compound, system, method, remark, result
interstitial C at the coincidence interface of Al3Sc(111) with N-terminated WC-type TaN(0001), "one solute atom per 0.87 nm², matched at 1:4 surface cells, rotated by 0°, TaN strained by -1.6% and -1.6%", RPBE, "not checked against measurements; an idealized interface, with no sites tried inside the TaN", segregation energy from an interstitial site in bulk Al3Sc (negative if bound) (most stable site) 0.23 eV
interstitial hydrogen at the coincidence boundary between Al₃Sc(111) and the O-terminated (0001) surface of α-quartz SiO₂, "most stable interstitial site, 0.87 nm² per solute atom, 3:4 coincidence of surface unit cells, 30° in-plane rotation, strain in SiO₂ of 1.7% and 1.7%", r2SCAN, "not checked against measurements; an idealized interface, with no sites tried inside the SiO2; the partner has distorted; a lower structure may exist", segregation energy from an interstitial site in bulk Al3Sc (negative if bound) -1.41 eV
interstitial F at the Σ11 (113)[1-10] symmetric tilt grain boundary in L12 Al3Sc, solute coverage of one atom per 1.11 nm², PBEsol, not checked against measurements, segregation energy from an interstitial site in bulk Al3Sc (negative if bound) (most stable site) -1.17 eV
N_i at the Al₃Sc(111)/Ru(0001) CSL interface, "solute coverage 1 atom per 0.87 nm², 3:13 coincidence cell, 16.1° rotation, Ru strained 2.7% and 2.7%", RPBE, "not checked against measurements; an idealized interface, with no sites tried inside the Ru", segregation energy from an interstitial site in bulk Al3Sc (negative if bound) (most stable site) -0.59 eV
interstitial F at the metastable form of the coincidence interface of Al3Sc(111) with N-terminated wurtzite AlN(000-1), "most stable interstitial site, one solute atom per 1.16 nm², matched at 4:13 surface cells, rotated by 13.9°, AlN strained by 3.2% and 3.2%", r2SCAN, "not checked against measurements; an idealized interface, with no sites tried inside the AlN; the clean interface may be only metastable", segregation energy from an interstitial site in bulk Al3Sc (negative if bound) -2.63 eV
interstitial O at the coincidence interface of Al3Sc(111) with Ti(0001), "one solute atom per 0.87 nm², matched at 1:4 surface cells, rotated by 0°, Ti strained by -1.6% and -1.6%", PBEsol, "not checked against measurements; an idealized interface, with no sites tried inside the Ti", segregation energy from an interstitial site in bulk Al3Sc (negative if bound) (most stable site) -1.61 eV
interstitial H at the coincidence interface of Al3Sc(111) with Ti-terminated TiN(111), "one solute atom per 0.87 nm², matched at 1:4 surface cells, rotated by 0°, TiN strained by -3.4% and -3.4%", RPBE, "not checked against measurements; an idealized interface, with no sites tried inside the TiN", segregation energy from an interstitial site in bulk Al3Sc (negative if bound) (most stable site) -1.29 eV